First-principles data

HSE06 + transition-state theory with r2SCAN prefactors predicts that interstitial H in amorphous InGaZnO4 (168-atom sample no. 4) (remark: a learned potential made the glass; the activation energy is too high, to judge by measurements) has a log10 D_0 (cm²/s), q = +1, 100–400 °C of -0.6.